Relaxed structures from a DFT study of a Ge dangling bond (backed by two Si and one Ge) near the interface of SiO2 on relaxed Si0.25Ge0.75(001)

They can include metastable forms and reference structures, such as a clean host or a free molecule. Learned potentials proposed many of the starting structures, and made any amorphous part.

A reaction's end (Ge70H6O73Si66), relaxed in r2SCAN:
215
Lattice="11.2212 0 0 0 11.2212 0 0.0683 0.5976 30.4881" pbc="T T T"
O 10.559 5.567 0.095
O 11.131 0.31 0.346
O 3.568 11.115 0.442
Ge 6.668 1.17 0.499
Ge 1.663 7.417 0.473
O 5.369 9.292 0.453
Si 4.79 4.81 0.706
Si 6.676 6.371 0.715
Si 0.966 1.477 0.808
Si 10.076 10.366 0.818
Si 9.632 4.489 0.886
Si 5.879 8.362 1.708
Si 2.754 0.368 1.819
Ge 5.663 2.93 1.925
Ge 2.9 5.808 1.859
Ge 8.338 0.181 2.024
Ge 0.092 8.637 1.951
Ge 11.048 3.032 2.099
Ge 8.303 5.741 2.316
Ge 4.167 1.597 3.324
Ge 1.452 4.401 3.323
Ge 4.292 7.256 3.274
Ge 7.041 9.813 3.314
Ge 1.573 10.017 3.309
Ge 9.854 7.264 3.411
Ge 9.705 1.591 3.508
Ge 7.005 4.185 3.584
Ge 0.03 0.129 4.739
Si 2.821 3 4.748
Si 2.908 8.614 4.736
Ge 5.58 11.298 4.681
Ge 5.56 5.739 4.784
Ge 0.023 5.777 4.767
Si 8.471 8.605 4.815
Si 8.43 2.932 4.98
Ge 1.429 1.589 6.124
Ge 1.465 7.215 6.114
Ge 7.054 7.162 6.135
Si 4.222 9.965 6.147
Ge 6.989 1.479 6.181
Si 4.167 4.356 6.166
Si 9.852 4.374 6.192
Si 9.848 9.973 6.163
Ge 2.838 0.149 7.536
Ge 5.58 2.951 7.543
Ge 0.02 8.586 7.55
Ge 5.624 8.586 7.531
Ge 0.019 2.975 7.558
Ge 2.809 5.765 7.555
Ge 8.451 5.758 7.568
Ge 8.454 11.336 7.573
Ge 4.195 1.57 9.003
Ge 9.834 1.567 8.982
Ge 7.041 4.325 8.971
Ge 1.425 4.352 8.995
Ge 4.213 7.189 8.966
Ge 9.822 7.189 8.997
Ge 7.042 9.944 8.991
Ge 1.444 9.965 8.988
Si 2.828 2.985 10.386
Si 8.461 2.962 10.369
Ge 5.599 5.742 10.362
Ge 11.204 5.732 10.396
Si 2.847 8.579 10.381
Si 8.423 8.58 10.386
Ge 5.628 11.368 10.397
Ge 11.234 11.362 10.403
Si 4.196 4.359 11.749
Ge 1.44 7.153 11.747
Si 9.795 9.952 11.734
Ge 1.451 1.595 11.785
Ge 7.079 1.593 11.776
Si 9.806 4.32 11.77
Ge 7.015 7.17 11.756
Si 4.226 9.954 11.751
Ge 5.637 3.043 13.133
Ge 8.405 5.715 13.135
Ge 11.169 8.534 13.082
Ge 2.893 11.377 13.147
Ge 11.23 2.995 13.2
Ge 2.815 5.711 13.189
Ge 5.576 8.56 13.179
Ge 8.476 11.361 13.178
Ge 1.373 9.952 14.415
Ge 9.815 7.078 14.547
Ge 4.339 1.6 14.565
Ge 9.84 1.591 14.634
Ge 4.125 7.181 14.632
Ge 7.076 9.91 14.566
Ge 1.442 4.326 14.699
Ge 6.959 4.457 14.661
Si 8.36 2.984 15.946
Si 8.505 8.53 15.925
Si 2.644 8.587 15.91
Si 2.908 2.877 16.037
Ge 0.084 11.346 15.959
Ge 5.731 11.342 15.979
Ge 11.21 5.788 16.127
Ge 5.556 5.931 16.151
Ge 3.743 10.367 17.026
Si 2.035 0.881 17.125
Si 10.31 9.505 17.109
Si 0.823 7.811 17.247
Si 7.188 1.508 17.323
Si 4.293 4.303 17.422
Si 7.056 7.408 17.431
Ge 9.771 4.188 17.487
H 1.533 4.382 17.535
H 1.197 3.74 17.715
O 10.749 2.76 18.045
O 8.379 0.843 18.264
O 7.742 6.305 18.408
Si 5.578 2.667 18.544
O 6.491 8.569 18.465
H 3.964 10.013 18.494
O 3.404 5.055 18.637
O 9.891 9.917 18.656
O 1.873 0.836 18.79
O 1.042 7.686 18.897
O 4.378 1.646 19.014
H 10.921 2.767 18.994
Si 8.867 5.535 19.269
Si 9.006 11.068 19.371
Si 2.941 1.59 19.747
O 0.924 5.229 19.751
O 9.966 6.618 19.783
O 6.305 3.189 19.897
Si 2.415 4.617 19.852
O 2.269 3.034 19.952
Si 0.345 6.723 19.996
Si 6.656 9.16 19.968
O 7.721 10.367 20.078
O 9.977 0.622 20.445
O 5.212 9.689 20.515
O 8.163 4.881 20.581
Si 6.724 4.264 21.01
O 7.145 7.992 21.003
O 5.575 5.398 21.07
O 3.21 0.951 21.189
O 2.985 5.106 21.272
O 3.98 7.496 21.283
O 0.668 7.221 21.495
Si 4.239 5.973 21.757
Si 4.425 8.978 21.752
Si 10.562 11.467 21.926
O 3.127 9.803 22.23
O 10.041 9.958 22.151
O 0.952 11.442 22.174
O 6.856 3.472 22.397
Si 2.559 11.321 22.385
Si 6.946 7.975 22.615
O 5.547 8.764 22.933
O 9.917 1.255 23.004
Si 0.516 6.945 23.078
O 6.915 6.457 23.156
O 11.02 5.529 23.379
O 4.265 5.863 23.37
O 8.159 8.662 23.382
Si 9.667 9.164 23.497
O 3.09 0.64 23.817
O 1.949 7.014 23.804
O 10.779 8.045 23.752
Si 6.58 3.037 23.922
O 5.195 2.227 24.066
Si 9.342 1.969 24.335
O 9.836 3.485 24.307
O 7.729 1.989 24.359
Si 3.211 6.319 24.517
Si 10.138 5.014 24.635
Si 7.179 5.919 24.668
O 6.591 4.408 24.806
O 9.653 10.126 24.759
Si 4.079 1.38 24.871
O 8.781 5.864 24.857
O 2.777 5.013 25.346
O 3.909 7.396 25.492
O 9.857 1.259 25.699
O 3.183 2.439 25.69
O 6.512 6.984 25.703
O 4.761 11.582 25.947
O 10.984 5.125 26
Si 10.237 10.936 25.989
O 0.628 10.776 26.102
Si 3.213 3.879 26.401
Si 5.192 7.596 26.458
O 5.24 9.164 26.878
O 4.657 4.205 27.046
Si 4.516 10.585 27.217
O 9.587 10.32 27.339
O 2.909 10.423 27.371
Si 1.43 11.023 27.495
O 2.193 3.846 27.629
Si 10.734 5.07 27.588
O 1.336 1.377 27.805
O 5.025 6.716 27.808
O 9.229 5.575 27.933
O 10.946 3.552 28.156
Si 5.241 5.156 28.209
O 6.802 4.745 28.325
O 0.579 6.094 28.267
Si 1.184 2.864 28.391
Si 10.296 9.757 28.681
O 0.636 10.228 28.664
O 5.039 11.176 28.652
O 10.334 8.157 28.847
Si 8.072 5.422 29.051
Si 0.169 7.083 29.489
O 4.516 4.944 29.639
H 7.421 2.314 29.741
O 7.534 6.822 29.721
O 9.486 10.387 29.923
O 1.57 2.832 29.952
O 8.669 4.468 30.238
Si 5.095 11.338 30.289
H 2.737 9.037 30.435

A reaction's end (Ge70H6O73Si66), relaxed in r2SCAN:
215
Lattice="11.2212 0 0 0 11.2212 0 0.0683 0.5976 30.4881" pbc="T T T"
O 10.626 5.52 0.104
O 11.155 0.326 0.351
O 3.587 11.134 0.437
Ge 6.692 1.177 0.503
Ge 1.694 7.421 0.484
O 5.381 9.305 0.462
Si 4.81 4.823 0.713
Si 6.693 6.386 0.722
Si 0.982 1.497 0.822
Si 10.098 10.382 0.821
Si 9.651 4.483 0.889
Si 5.894 8.375 1.715
Si 2.776 0.383 1.818
Ge 5.686 2.94 1.926
Ge 2.923 5.814 1.873
Ge 8.359 0.189 2.033
Ge 0.116 8.648 1.951
Ge 11.055 3.032 2.124
Ge 8.329 5.755 2.313
Ge 4.19 1.607 3.326
Ge 1.468 4.408 3.331
Ge 4.314 7.265 3.284
Ge 7.061 9.822 3.32
Ge 1.596 10.028 3.309
Ge 9.878 7.275 3.413
Ge 9.719 1.591 3.528
Ge 7.032 4.197 3.582
Ge 0.052 0.132 4.747
Si 2.928 8.624 4.741
Ge 5.601 11.308 4.686
Si 2.842 3.007 4.753
Ge 5.585 5.747 4.787
Ge 0.044 5.788 4.774
Si 8.492 8.612 4.819
Si 8.447 2.943 4.99
Ge 1.451 1.595 6.13
Ge 1.486 7.225 6.12
Ge 7.077 7.169 6.139
Ge 7.007 1.489 6.189
Si 4.19 4.364 6.169
Si 9.874 4.383 6.2
Si 4.243 9.974 6.152
Si 9.869 9.978 6.169
Ge 2.858 0.157 7.542
Ge 5.646 8.593 7.535
Ge 0.042 2.983 7.565
Ge 5.599 2.96 7.551
Ge 2.834 5.773 7.557
Ge 8.472 5.765 7.575
Ge 0.041 8.594 7.558
Ge 8.475 11.344 7.576
Ge 4.215 1.577 9.009
Ge 9.853 1.574 8.988
Ge 7.062 4.333 8.98
Ge 1.452 4.36 8.999
Ge 4.236 7.196 8.97
Ge 9.845 7.195 9.002
Ge 1.465 9.973 8.996
Ge 7.064 9.951 8.994
Si 2.854 2.994 10.395
Si 8.481 2.968 10.376
Ge 11.229 5.737 10.398
Ge 5.621 5.751 10.371
Si 2.868 8.584 10.385
Si 8.446 8.587 10.389
Ge 0.034 11.374 10.41
Ge 5.649 11.374 10.399
Si 9.817 9.959 11.736
Ge 1.472 1.609 11.793
Ge 7.094 1.596 11.781
Si 9.834 4.324 11.77
Si 4.223 4.365 11.762
Ge 1.462 7.155 11.753
Ge 7.04 7.18 11.762
Si 4.247 9.96 11.751
Ge 8.438 5.721 13.13
Ge 11.19 8.541 13.083
Ge 2.913 11.383 13.145
Ge 0.03 3.005 13.214
Ge 5.666 3.049 13.151
Ge 2.836 5.713 13.199
Ge 5.597 8.57 13.182
Ge 8.494 11.364 13.178
Ge 1.398 9.955 14.414
Ge 9.843 7.084 14.546
Ge 4.347 1.605 14.569
Ge 9.851 1.596 14.632
Ge 4.152 7.181 14.628
Ge 7.092 9.922 14.572
Ge 1.456 4.34 14.725
Ge 7.019 4.454 14.662
Si 8.514 8.525 15.919
Si 2.674 8.59 15.909
Si 2.895 2.869 16.04
Si 8.434 3.016 15.979
Ge 0.089 11.342 15.954
Ge 5.762 11.368 15.991
Ge 11.247 5.815 16.134
Ge 5.596 5.911 16.118
Ge 3.777 10.366 17.021
Si 2.049 0.856 17.121
Si 10.312 9.504 17.104
Si 0.844 7.837 17.25
Si 7.228 1.545 17.335
Si 4.309 4.288 17.355
Si 7.07 7.384 17.418
Ge 9.904 4.202 17.486
H 10.926 3.156 17.96
O 8.444 0.878 18.247
O 7.767 6.29 18.39
O 6.467 8.536 18.439
O 3.372 5.122 18.471
H 3.973 10.011 18.49
Si 5.57 2.661 18.55
O 9.881 9.907 18.645
O 1.875 0.802 18.785
O 1.039 7.722 18.903
O 4.392 1.595 18.989
Si 8.894 5.5 19.234
Si 9.002 11.063 19.364
O 0.943 5.228 19.598
Si 2.945 1.595 19.71
Si 2.444 4.656 19.708
O 2.305 3.07 19.761
O 9.975 6.592 19.781
O 6.214 3.199 19.937
Si 6.625 9.163 19.928
Si 0.355 6.701 19.956
O 7.676 10.383 20.006
O 9.945 0.595 20.45
O 8.155 4.85 20.529
O 5.181 9.7 20.464
H 0.345 3.124 20.69
Si 6.712 4.288 21.004
O 7.119 8.022 20.987
O 3.013 5.11 21.138
O 5.597 5.461 21.058
O 3.154 1.056 21.201
O 3.936 7.527 21.256
O 11.01 2.911 21.445
O 0.721 7.094 21.474
Si 4.223 6 21.699
Si 4.386 9.015 21.711
Si 10.538 11.515 21.94
H 11.171 3.605 22.095
O 10.12 9.949 22.133
O 3.096 9.863 22.164
O 0.923 11.499 22.235
O 6.846 3.527 22.411
Si 2.528 11.377 22.382
Si 6.918 8.044 22.599
O 5.501 8.809 22.898
O 9.744 1.116 23.078
Si 0.495 6.858 23.052
O 6.912 6.535 23.164
O 4.198 5.857 23.308
O 8.111 8.794 23.339
O 11.056 5.405 23.365
Si 9.67 9.148 23.443
O 10.644 7.891 23.633
O 3.094 0.645 23.819
O 1.893 7.004 23.841
Si 6.53 3.099 23.932
O 5.154 2.272 24.058
Si 9.274 1.92 24.384
O 7.673 2.083 24.435
O 9.911 3.389 24.352
Si 3.198 6.321 24.497
Si 10.145 4.941 24.634
Si 7.173 5.953 24.656
O 6.497 4.482 24.798
O 8.772 5.777 24.803
O 9.771 9.999 24.776
Si 4.067 1.396 24.874
O 2.803 5.02 25.354
O 3.944 7.4 25.435
O 9.742 1.169 25.741
O 3.163 2.438 25.708
O 6.556 7.03 25.712
O 4.764 11.601 25.946
O 10.978 5.133 25.998
Si 10.236 10.877 26.003
O 0.632 10.825 26.135
Si 3.216 3.881 26.413
Si 5.202 7.609 26.435
O 5.224 9.174 26.869
O 4.66 4.181 27.069
Si 4.519 10.604 27.216
O 9.594 10.236 27.346
O 2.914 10.456 27.391
Si 1.432 11.048 27.528
O 2.19 3.868 27.636
Si 10.74 5.092 27.589
O 5.014 6.713 27.772
O 1.339 1.395 27.866
O 9.237 5.602 27.935
O 10.948 3.578 28.169
Si 5.247 5.164 28.204
O 6.812 4.766 28.322
O 0.591 6.121 28.25
Si 1.185 2.893 28.417
Si 10.306 9.74 28.707
O 0.644 10.221 28.68
O 5.061 11.183 28.651
O 10.341 8.148 28.926
Si 8.08 5.442 29.052
Si 0.203 7.073 29.51
O 4.532 4.973 29.643
H 7.449 2.323 29.747
O 7.541 6.84 29.724
O 9.497 10.412 29.929
O 1.571 2.885 29.979
O 8.679 4.486 30.237
Si 5.114 11.349 30.288
H 2.766 9.04 30.44

A reaction's end (Ge70H6O73Si66), relaxed in r2SCAN:
215
Lattice="11.2212 0 0 0 11.2212 0 0.0683 0.5976 30.4881" pbc="T T T"
O 10.597 5.545 0.109
O 11.149 0.323 0.352
O 3.581 11.128 0.442
Ge 6.682 1.179 0.5
Ge 1.681 7.423 0.481
O 5.38 9.304 0.457
Si 4.802 4.822 0.714
Si 6.687 6.384 0.723
Si 0.979 1.491 0.822
Si 10.091 10.379 0.821
Si 9.643 4.489 0.895
Si 5.89 8.375 1.714
Si 2.771 0.379 1.822
Ge 5.679 2.94 1.927
Ge 2.915 5.818 1.871
Ge 8.352 0.192 2.029
Ge 0.108 8.648 1.953
Ge 11.055 3.036 2.117
Ge 8.32 5.755 2.32
Ge 4.183 1.608 3.328
Ge 1.464 4.411 3.331
Ge 4.307 7.268 3.282
Ge 7.055 9.824 3.319
Ge 1.589 10.027 3.312
Ge 9.871 7.277 3.416
Ge 9.716 1.596 3.522
Ge 7.022 4.197 3.586
Ge 0.046 0.138 4.746
Si 2.923 8.626 4.742
Ge 5.597 11.311 4.687
Si 2.837 3.011 4.753
Ge 0.039 5.79 4.774
Ge 5.578 5.75 4.788
Si 8.487 8.617 4.82
Si 8.444 2.945 4.989
Ge 1.445 1.6 6.13
Ge 1.482 7.228 6.121
Ge 7.072 7.173 6.139
Ge 7.004 1.492 6.189
Si 4.184 4.368 6.17
Si 9.869 4.386 6.2
Si 4.238 9.977 6.153
Si 9.864 9.983 6.169
Ge 2.854 0.162 7.542
Ge 5.642 8.598 7.535
Ge 0.038 2.989 7.565
Ge 5.596 2.965 7.551
Ge 2.83 5.778 7.559
Ge 8.468 5.77 7.575
Ge 0.037 8.6 7.557
Ge 8.472 11.349 7.578
Ge 4.212 1.583 9.009
Ge 9.85 1.581 8.988
Ge 7.059 4.339 8.98
Ge 1.448 4.365 9
Ge 4.232 7.202 8.972
Ge 9.841 7.201 9.002
Ge 1.461 9.98 8.996
Ge 7.061 9.956 8.995
Si 2.852 3.001 10.396
Si 8.478 2.976 10.377
Ge 11.227 5.745 10.398
Ge 5.619 5.758 10.372
Si 2.865 8.591 10.385
Si 8.443 8.592 10.389
Ge 0.032 11.382 10.411
Ge 5.646 11.38 10.398
Si 9.815 9.967 11.734
Ge 1.47 1.618 11.796
Ge 7.091 1.603 11.78
Si 9.832 4.335 11.77
Si 4.22 4.373 11.763
Ge 1.462 7.162 11.752
Ge 7.038 7.186 11.765
Si 4.245 9.968 11.752
Ge 8.438 5.73 13.134
Ge 11.19 8.551 13.079
Ge 2.914 11.393 13.148
Ge 0.029 3.018 13.215
Ge 5.664 3.057 13.15
Ge 2.837 5.723 13.202
Ge 5.594 8.577 13.183
Ge 8.491 11.371 13.175
Ge 1.399 9.962 14.413
Ge 9.844 7.1 14.544
Ge 4.346 1.617 14.574
Ge 9.846 1.606 14.625
Ge 4.152 7.191 14.636
Ge 7.089 9.93 14.571
Ge 1.453 4.357 14.727
Ge 7.015 4.46 14.663
Si 8.513 8.537 15.918
Si 2.672 8.601 15.917
Ge 0.088 11.356 15.943
Si 2.891 2.885 16.043
Si 8.435 3.023 15.978
Ge 5.763 11.375 15.994
Ge 11.245 5.835 16.134
Ge 5.6 5.92 16.122
Ge 3.775 10.38 17.027
Si 2.044 0.869 17.116
Si 10.313 9.522 17.094
Si 7.229 1.552 17.34
Si 0.837 7.86 17.258
Si 4.321 4.292 17.356
Si 7.096 7.371 17.422
Ge 9.917 4.207 17.473
H 10.963 3.155 17.881
O 8.44 0.907 18.286
O 7.817 6.271 18.361
Si 5.565 2.662 18.541
O 3.426 5.092 18.522
O 6.494 8.514 18.456
H 3.974 10.027 18.497
O 9.896 9.932 18.643
O 1.853 0.815 18.781
O 1.004 7.784 18.915
O 4.359 1.624 18.974
Si 8.921 5.472 19.248
Si 9.001 11.062 19.367
O 0.99 5.296 19.545
Si 2.919 1.612 19.707
Si 2.447 4.658 19.732
O 2.249 3.074 19.79
O 9.979 6.585 19.792
O 6.193 3.191 19.938
Si 6.647 9.137 19.945
Si 0.356 6.726 19.961
O 7.693 10.366 20.021
H 0.099 3.207 20.294
O 9.946 0.603 20.474
O 8.107 4.868 20.516
O 5.201 9.673 20.477
H 9.948 2.668 20.639
O 10.513 3.439 20.765
Si 6.682 4.293 20.996
O 7.146 8.003 21.005
O 5.566 5.461 21.052
O 3.154 1.053 21.189
O 2.991 5.096 21.177
O 3.919 7.516 21.277
O 0.711 7.126 21.481
Si 4.205 5.988 21.722
Si 4.4 8.994 21.724
Si 10.545 11.444 21.953
O 10.057 9.921 22.145
O 3.123 9.861 22.175
O 0.932 11.46 22.188
O 6.825 3.523 22.398
Si 2.545 11.369 22.372
Si 6.923 7.994 22.614
O 5.515 8.776 22.909
O 9.858 1.198 23.034
Si 0.513 6.876 23.062
O 6.898 6.481 23.168
O 4.215 5.841 23.33
O 11.058 5.452 23.394
O 8.12 8.708 23.386
Si 9.658 9.123 23.483
O 10.716 7.949 23.687
O 3.082 0.659 23.811
O 1.927 7.016 23.823
Si 6.551 3.069 23.918
O 5.166 2.26 24.065
O 7.69 2.01 24.349
Si 9.301 1.942 24.355
O 9.845 3.437 24.361
Si 3.205 6.317 24.506
Si 10.148 4.974 24.639
Si 7.186 5.93 24.669
O 6.568 4.432 24.815
O 8.789 5.836 24.828
O 9.72 10.053 24.765
Si 4.066 1.395 24.873
O 2.79 5.021 25.36
O 3.939 7.396 25.453
O 9.775 1.2 25.715
O 3.168 2.44 25.707
O 6.542 7.001 25.716
O 4.755 11.589 25.94
O 10.98 5.121 26.011
Si 10.231 10.9 25.998
O 0.626 10.81 26.122
Si 3.212 3.882 26.415
Si 5.202 7.601 26.446
O 5.231 9.169 26.871
O 4.658 4.192 27.065
Si 4.515 10.594 27.213
O 9.587 10.268 27.343
O 2.909 10.441 27.38
Si 1.429 11.039 27.515
O 2.19 3.86 27.64
Si 10.737 5.08 27.598
O 1.337 1.388 27.845
O 5.016 6.716 27.79
O 9.233 5.59 27.943
O 10.947 3.566 28.18
Si 5.243 5.163 28.211
O 6.806 4.759 28.331
O 0.585 6.108 28.265
Si 1.186 2.881 28.414
O 5.048 11.181 28.648
Si 10.3 9.748 28.698
O 0.639 10.224 28.672
O 10.336 8.153 28.897
Si 8.075 5.435 29.058
Si 0.188 7.079 29.506
O 4.523 4.965 29.647
H 7.438 2.325 29.744
O 7.539 6.836 29.728
O 9.493 10.407 29.928
O 1.58 2.861 29.974
O 8.672 4.481 30.247
Si 5.106 11.347 30.286
H 2.754 9.042 30.438

A reaction's end (Ge70H6O73Si66), relaxed in r2SCAN:
215
Lattice="11.2212 0 0 0 11.2212 0 0.0683 0.5976 30.4881" pbc="T T T"
O 10.596 5.548 0.1
O 11.148 0.315 0.353
O 3.582 11.126 0.44
Ge 6.685 1.173 0.499
Ge 1.683 7.422 0.478
O 5.38 9.299 0.46
Si 4.806 4.818 0.712
Si 6.69 6.381 0.722
Si 0.978 1.486 0.812
Si 10.091 10.372 0.826
Si 9.646 4.489 0.887
Si 5.893 8.37 1.715
Si 2.771 0.378 1.819
Ge 5.682 2.935 1.926
Ge 2.918 5.814 1.867
Ge 8.353 0.187 2.031
Ge 0.111 8.643 1.955
Ge 11.059 3.034 2.109
Ge 8.323 5.75 2.317
Ge 4.187 1.602 3.326
Ge 1.469 4.405 3.327
Ge 4.311 7.262 3.281
Ge 7.059 9.818 3.32
Ge 1.593 10.024 3.311
Ge 9.875 7.269 3.416
Ge 9.721 1.593 3.518
Ge 7.027 4.191 3.585
Ge 0.05 0.132 4.744
Si 2.927 8.62 4.741
Ge 5.6 11.304 4.686
Si 2.842 3.006 4.751
Ge 5.582 5.744 4.787
Ge 0.044 5.783 4.773
Si 8.491 8.61 4.82
Si 8.449 2.939 4.987
Ge 1.451 1.594 6.127
Ge 1.488 7.22 6.121
Ge 7.076 7.166 6.138
Ge 7.01 1.484 6.188
Si 4.189 4.361 6.17
Si 9.876 4.378 6.199
Si 4.244 9.97 6.153
Si 9.87 9.976 6.169
Ge 2.859 0.156 7.538
Ge 5.648 8.591 7.536
Ge 0.044 2.979 7.565
Ge 5.603 2.957 7.55
Ge 2.835 5.769 7.561
Ge 8.475 5.763 7.572
Ge 0.043 8.591 7.557
Ge 8.477 11.342 7.579
Ge 4.216 1.575 9.006
Ge 9.859 1.57 8.99
Ge 7.07 4.329 8.978
Ge 1.452 4.355 9.001
Ge 4.241 7.192 8.972
Ge 9.847 7.19 9.002
Ge 7.068 9.947 8.997
Ge 1.47 9.972 8.993
Si 2.857 2.99 10.397
Si 8.491 2.968 10.378
Ge 5.633 5.748 10.369
Ge 11.228 5.731 10.4
Si 2.873 8.585 10.382
Si 8.45 8.581 10.391
Ge 0.041 11.368 10.413
Ge 5.65 11.373 10.396
Ge 1.462 7.159 11.741
Si 9.823 9.951 11.738
Ge 1.475 1.607 11.798
Ge 7.098 1.599 11.773
Si 9.837 4.322 11.786
Si 4.232 4.365 11.755
Ge 7.048 7.174 11.77
Si 4.254 9.959 11.752
Ge 5.677 3.054 13.148
Ge 11.192 8.527 13.089
Ge 2.92 11.379 13.147
Ge 0.041 3.004 13.228
Ge 2.852 5.731 13.176
Ge 8.441 5.72 13.154
Ge 5.607 8.57 13.184
Ge 8.492 11.36 13.165
Ge 1.411 9.935 14.409
Ge 4.378 1.592 14.558
Ge 9.845 1.568 14.631
Ge 9.859 7.068 14.579
Ge 4.157 7.188 14.627
Ge 7.111 9.91 14.571
Ge 1.507 4.365 14.711
Ge 7.007 4.46 14.688
Si 8.529 8.526 15.938
Si 2.679 8.584 15.915
Ge 0.107 11.309 15.944
Si 2.949 2.867 16.02
H 0.121 2.957 15.996
Si 8.414 2.999 15.993
Ge 5.768 11.347 15.98
Ge 5.574 5.934 16.148
Ge 0.041 5.793 16.178
H 0.251 2.715 16.692
Ge 3.788 10.361 17.021
Si 2.076 0.855 17.116
Si 10.329 9.502 17.127
Si 7.195 1.531 17.333
Si 0.854 7.828 17.264
Si 4.282 4.306 17.387
Si 7.036 7.447 17.438
Ge 9.777 4.253 17.586
O 8.387 0.858 18.267
O 10.686 2.93 18.426
O 6.463 8.631 18.444
O 3.272 5.059 18.498
O 7.676 6.375 18.475
H 3.997 10.018 18.491
Si 5.583 2.704 18.552
O 9.902 9.939 18.662
O 1.914 0.807 18.78
O 1.066 7.712 18.918
O 4.39 1.697 19.066
H 11.087 3.236 19.246
Si 8.83 5.622 19.305
Si 9.01 11.087 19.378
Si 2.928 1.617 19.746
O 0.858 5.234 19.67
Si 2.357 4.635 19.765
O 9.946 6.704 19.793
O 2.214 3.053 19.883
O 6.369 3.24 19.868
Si 0.331 6.744 19.985
Si 6.638 9.195 19.958
O 7.719 10.385 20.075
O 9.965 0.621 20.471
O 5.198 9.73 20.511
O 8.158 4.965 20.634
Si 6.721 4.309 21.01
O 5.543 5.416 21.031
O 7.109 8.014 20.989
O 3.168 1.02 21.212
O 2.953 5.149 21.164
O 3.959 7.529 21.259
O 0.685 7.177 21.495
Si 4.201 5.994 21.703
Si 4.404 9.009 21.737
Si 10.543 11.464 21.945
O 3.106 9.837 22.204
O 10.05 9.944 22.162
O 0.93 11.463 22.202
O 6.818 3.504 22.393
Si 2.538 11.351 22.392
Si 6.914 7.994 22.602
O 5.517 8.786 22.924
O 9.877 1.234 23.029
O 6.877 6.476 23.148
Si 0.501 6.91 23.075
O 4.207 5.845 23.312
O 11.021 5.484 23.369
O 8.13 8.679 23.369
Si 9.65 9.143 23.493
O 10.732 7.992 23.729
O 3.079 0.64 23.83
O 1.919 7.007 23.826
Si 6.549 3.062 23.917
O 5.167 2.247 24.063
O 9.843 3.458 24.349
O 7.697 2.017 24.357
Si 9.308 1.957 24.354
Si 3.203 6.308 24.497
Si 10.132 4.998 24.632
Si 7.167 5.933 24.653
O 6.555 4.433 24.802
O 8.769 5.849 24.819
O 9.659 10.08 24.773
Si 4.07 1.384 24.878
O 2.796 5.005 25.344
O 3.928 7.387 25.451
O 9.79 1.224 25.717
O 3.174 2.431 25.712
O 6.527 7.004 25.701
O 4.769 11.587 25.945
O 10.975 5.151 25.995
Si 10.216 10.913 25.999
O 0.61 10.794 26.109
Si 3.217 3.876 26.41
Si 5.191 7.597 26.441
O 5.219 9.163 26.869
O 4.66 4.189 27.062
Si 4.511 10.591 27.213
O 9.578 10.289 27.351
O 2.903 10.449 27.365
Si 1.419 11.039 27.498
O 2.19 3.86 27.632
Si 10.736 5.093 27.584
O 1.319 1.39 27.815
O 5.015 6.712 27.786
O 9.232 5.599 27.934
O 10.944 3.574 28.154
Si 5.246 5.16 28.208
O 6.809 4.759 28.324
O 0.587 6.113 28.258
Si 1.177 2.88 28.396
Si 10.298 9.754 28.697
O 0.637 10.231 28.665
O 5.043 11.171 28.65
O 10.339 8.157 28.885
Si 8.078 5.437 29.052
Si 0.189 7.084 29.499
O 4.528 4.96 29.644
H 7.442 2.318 29.743
O 7.54 6.835 29.725
O 9.493 10.399 29.934
O 1.567 2.85 29.956
O 8.678 4.481 30.237
Si 5.107 11.342 30.287
H 2.755 9.042 30.436
